Simulation summary

Task: estimate the HSE06 on r2SCAN geometries result for an O atom (bonded to 3 In; to 4 In without the defect; 1.52 Å from the defect) at an O vacancy (charge +2; the missing O was bonded to 4 In; nearest metals In at 2.4 Å, In at 2.4 Å, In at 2.4 Å, In at 2.5 Å and In at 3.1 Å) in amorphous form of In₂O₃ (remark: such values missed their lab check; a learned potential made the glass).
Answer: ¹⁷O C_Q 3.91 MHz

Task: estimate the LAK on r2SCAN geometries result for an O atom (bonded to 2 Ga and 2 Zn; 3.13 Å from the defect) at an O vacancy holding two H (charge +2; as one H on metal and a hydroxyl; the missing O was bonded to 1 Ga and 3 Zn; nearest metals Zn at 1.8 Å, Zn at 1.9 Å, Ga at 2.2 Å, Zn at 2.9 Å and Ga at 3.3 Å) in amorphous phase of In-Ga-Zn-O with 1:3:2 cation stoichiometry (remark: such values missed their lab check; a learned potential made the glass).
Answer: ¹⁷O C_Q 3.18 MHz

Q: What does DFT-HSE06 give for beryllium replacing germanium in rutile GeO₂ (P4₂/mnm, No. 136) (each chemical potential set to the energy per atom of the pure element) (remark: not checked against measurements)?
A: The formation energy with the Fermi level at midgap is 1.62 eV, the lowest-formation-energy charge state at midgap is -2 e, the ΔEf(q = 0) with the Fermi energy at the VBM is 3.62 eV, the ΔEf(q = -1) with the Fermi energy at the VBM is 4.42 eV and the ΔEf(q = -2) with the Fermi energy at the VBM is 5.40 eV.

Q: What does r2SCAN+rVV10 give for the reaction Hf* + 4 F* + 3 Si(CH3)3(OCH3)(g) → Hf vacancy + HfF(OCH3)3(g) + 3 SiF(CH3)3(g) at a top Hf atom (originally bonded to 6 F) on HfF₄ (-111) surface (surface area of 1.78 nm² per cell) (remark: this method missed its lab check on which materials etch)?
A: The overall reaction energy, normalized per atom removed is 2.64 eV.

Q: What does r2SCAN ΔSCF give for an O atom (neighbours Ga at 1.81 Å (which has 3 O), Ga at 1.88 Å (5 O), In at 2.12 Å (5 O); 2.1 Å from the defect) at an O vacancy with one H 3.6 Å away (charge -1; as H on metal; the missing O was bonded to 1 In, 2 Ga and 1 Zn; the metals nearest to the vacant site are Ga at 1.3 Å, In at 1.7 Å, Zn at 2.7 Å, Ga at 3.1 Å and Zn at 3.3 Å) in amorphous phase of In-Ga-Zn-O with 2:1:3 cation stoichiometry (remark: not checked against measurements; a learned potential made the glass; metals trap two of the electrons, and in HSE06 such forms are almost never as stable as charge +1; without the cell's charged background, about 0.2 eV higher per unit of positive charge)?
A: The O 1s chemical shift in binding energy, referenced to the average of all O sites in the defect-free film is -0.18 eV.

Task: estimate the r2SCAN+rVV10 result for polar orthorhombic (Pca21) Hf₀.₅Zr₀.₅O₂ with Ba on 6.25% of the cation sites and W on 6.25% of the cation sites (σ = 0, Hf₁₄Zr₁₄Ba₂W₂O₆₄ SQS (one configuration), lowest path found for P reversal of 32 f.u., no constraint on the path) (remark: not checked against measurements).
Answer: energy barrier to polarisation reversal, ΔEb 3.1 meV per formula unit

Task: estimate the PBEsol on r2SCAN geometries result for the recoil ejection of O from the surface of ruthenium (0001) (clean starting surface, added oxygen coverage 7.9 nm⁻²) (outermost surface O, 3-fold coordinated to Ru, kicked straight out along the normal, lateral cell area 0.76 nm², 0 K) (remark: the same calculation in r2SCAN missed its lab check on differences between elements' cohesive energies).
Answer: unrelaxed removal energy of neutral O (all atoms fixed) 6.22 eV

Q: What does LAK with a full core hole on r2SCAN geometries give for a random O atom in amorphous oxide of In and Ga in the atomic ratio 1:2 (defectless) (remark: such values missed their lab check; a learned potential made the glass)?
A: The onset energy E_onset of the O K absorption edge at 0.25 Mb (average of 64 site values, 1 eV broadening, calibrated against the measured ZnO peak) is 532.31 eV, the min E_onset of the O K edge (64 sites, σ_abs = 0.25 Mb, broadening 1 eV, aligned to exp. ZnO peak) is 531.14 eV, the O K-edge XANES onset energy (maximum across 64 sites, 0.25 Mb cross-section criterion, 1 eV broadening, energy scale aligned with the measured ZnO peak) is 533.37 eV, the O K-edge onset std. dev. (1σ, 64 sites) is 0.46 eV, the O K-edge XAS onset energy averaged over the 12 sites coordinated by 3 Ga (at a cross section of 0.25 Mb, broadened by 1 eV, aligned to the experimental ZnO peak) is 532.90 eV and the site-averaged oxygen K-edge X-ray absorption onset for the 16 atoms bound to 2 indium and 1 gallium (taken at 0.25 Mb after 1 eV broadening and calibration to the experimental peak of ZnO) is 531.88 eV.

Task: estimate the harmonic transition-state theory on rev-vdW-DF2 result for the reaction BOC(CH3)(CHC(CH3)(O))* → acac* + B* on Rh(100) (acac: acetylacetonate) (remark: this method missed its lab check on barriers).
Answer: log10 k_fwd (s⁻¹) at 200 °C 1.2, log10 k_fwd (s⁻¹) at 300 °C 3.3, log10 k_fwd (s⁻¹) at 400 °C 4.7 and log10(k_rev/s⁻¹) at 300 °C, per site at unit coverages 5.0

Task: estimate the r2SCAN+rVV10 result for the reaction Al-N + H2S → Al-SH + H-N of one molecule with one Al-N bond in amorphous AlN network (at one representative 1.9 Å Al–N bond, attacked Al coordinated by 4 N, leaving N by 4 Al at 112°, 116° and 121° to that bond) (remark: this method missed its lab check on reaction energies; a learned potential made the glass; other bonds change too; the search is unsure in glasses with a metal; the molecule falls apart with no barrier; the attacked bond doesn't fully break).
Answer: E(product) − E(empty glass) − E(free molecule) 3.63 eV

Q: What does DFT-r2SCAN give for palladium at a substitutional site in alpha-Ge (energetically preferred configuration in each charge state)?
A: The minimum principal component of the elastic dipole tensor, charge state +1, Fermi level at the valence band maximum (positive for expansion) is -2.0 eV, the elastic dipole tensor, middle principal component, q = +1, EF at VBM, positive if the defect expands the lattice is -2.0 eV and the highest principal component of the elastic dipole tensor, P_max (charge state +1, Fermi level at the valence band maximum, positive for expansion of the host) is 3.9 eV.

Task: estimate the DFT-HSE06 result for As replacing Ga near the interface of Al₂O₃ on As-terminated GaAs(001) (2.5 Å into GaAs from interface 2, lower As-terminated (001) GaAs against Al₂O₃, site bonded to 4 As) (remark: one site in one model; a metastable level; this method missed its lab check).
Answer: ε(+1/0) − E_VBM, a-Al₂O₃ 3.78 eV and (+1/0) charge transition level below the CBM of amorphous Al₂O₃ 1.66 eV